Calculated properties

| formula | functional | remark | result |
|---|---|---|---|
| the reaction CH2CO* → CHCO* + H* on Ir(111) | r2SCAN+rVV10//rev-vdW-DF2 | not checked against measurements | reaction energy relative to isolated adsorbed species, without coadsorbate interactions -0.17 eV |
| gas-phase dissociative ionization e⁻ + InMe2(OtBu) → InMe2 + OtBu⁺ (rearranged) + 2 e⁻ | PBE0-D3(BJ)//ωB97X-D3(BJ) | not checked against measurements | reaction threshold energy from thermochemistry at 0 K 9.19 eV |